Simulation summary

1. gaseous PtI4, name: platinum tetraiodide: CCSD(T)//ωB97X-D3(BJ) (remark: not checked against measurements; probably a little low, as the bonds to iodine come out too short) vertical electron affinity 4.09 eV, anion vertical detachment energy 4.30 eV